r2SCAN gives a Zn atom (bonded to 4 O; 2.99 Å from the defect) at interstitial H (charge -1; as a hydroxyl; nearest metals Zn at 2.6 Å, Zn at 2.6 Å, Zn at 2.6 Å, Ga at 2.6 Å and Zn at 2.8 Å) in amorphous multicomponent oxide with In, Ga and Zn cations in a mole ratio of 1:3:6 (remark: not checked against measurements; a learned potential made the glass; it may ionize in a larger cell; metals trap two of the electrons, and in HSE06 such forms are almost never as stable as charge +1; includes a lasting rearrangement of the glass; without the cell's charged background, about 0.2 eV higher per unit of positive charge; with the core hole its sign may differ) an initial-state contribution to the Zn 1s binding energy shift from the average over Zn atoms in the defect-free film of 0.25 eV and an initial-state zinc 1s core-electron binding energy minus that of the same atom without the defect of 0.10 eV. HSE06-D3(BJ)//r2SCAN+rVV10 gives the reaction O-H* + Y(MeCp)3 → O-Y(MeCp)2* + MeCpH (first ligand exchange) on α-Al2O3(0001) hydroxylated to 15.3 bridging OH/nm² (in-plane supercell area of 1.37 nm²) (remark: r2SCAN+rVV10 missed its lab check on barriers) an intrinsic activation energy (adsorbed state to transition state) of 1.53 eV, a ΔE‡ relative to separated reactants of 0.24 eV, a reverse barrier height measured from the adsorbed product state of 1.07 eV and an overall barrier Eb (biggest climb from any state to a downstream state, up to and including desorption) of 1.53 eV. LAK ΔSCF on r2SCAN geometries gives the O atom (of those within 4 Å) whose 1s level changes most at an O vacancy (charge 0) in amorphous multicomponent oxide with In, Ga and Zn cations in a mole ratio of 1:1:2 (remark: not checked against measurements; a learned potential made the glass; some sites may ionize in a larger cell; some sites aren't minima in HSE06; some sites include a lasting rearrangement of the glass) a mean O 1s binding energy of 32 sites minus that of all O atoms in the defect-free film of -0.07 eV, an O 1s BE shift vs. the defect-free film's O mean (lowest of 32 sites) of -1.17 eV, a ΔBE(O 1s) relative to the O mean in the defect-free film (max of 32 sites) of 0.81 eV, a 1σ scatter in ΔEB(O 1s) over 32 sites of 0.47 eV, an O 1s XPS binding energy shift from the oxygen average of the defect-free film, mean of the 4 sites coordinated to 2 Ga and 1 Zn of 0.23 eV and an O 1s XPS binding energy shift from the oxygen average of the defect-free film, mean of the 3 sites coordinated to 1 Ga and 3 Zn of 0.33 eV. r2SCAN+rVV10 on rescaled r2SCAN geometries gives diffusion of interstitial O in Mo2C (molybdenum hemicarbide) (Pbcn) (remark: not checked against measurements; the lowest interstitial has a host atom off its site, which may take a high barrier to reach; in the undisturbed crystal it would dissolve less, bind to vacancies more strongly and perhaps move faster; reaching this path from the most stable site may cost more) a migration energy Em along [001] excluding zero-point energy of 0.84 eV and a diffusion barrier along [001] with r2SCAN zero-point correction of 0.79 eV. LAK on r2SCAN geometries predicts that an O atom (bonded to 4 In; 3.94 Å from the defect) at interstitial H (charge -1; as H on metal; nearest metals Zn at 1.6 Å, In at 1.9 Å, In at 2.3 Å, Zn at 3.0 Å and Zn at 3.5 Å) in amorphous In-Ga-Zn oxide (In:Ga:Zn = 3:1:1) (remark: such values missed their lab check; a learned potential made the glass; usually not the lowest form at this charge) has a ¹⁷O quadrupolar coupling constant C_Q of -1.31 MHz. r2SCAN+rVV10 gives zinc blende BeO with Mg on 4.17% of the cation sites (stress-free, one quasi-random Be46Mg2O48 cell) (remark: not checked against measurements) a lattice constant a of 3.824 Å. DD-RSH-CAM gives a Cu-on-Mo substitution in 2H-molybdenum(IV) selenide (remark: this method missed its lab check) a highest stable defect charge state of 0.00 e and a q_min (lowest stable charge state) of -2 e. rev-vdW-DF2 gives the band of the Hf-Cl stretch of Cl bonded to Hf (mixed with the Hf-O stretch of OH bonded to two Hf; one mode per cell) at the reacting site before the step O-H* + (O)2HfCl2* → (O)3HfCl* + HCl (earlier: HfCl4 binds at O-H and loses Cl as HCl, then the grafted group loses Cl as HCl to another O-H; one surface proton had also moved) on (001) facet of monoclinic HfO2 hydroxylated to 7.6 bridging OH sites per nm² (in-plane cell area of 1.1 nm²) a mean bond distance of the stretching bonds of 2.367 Å.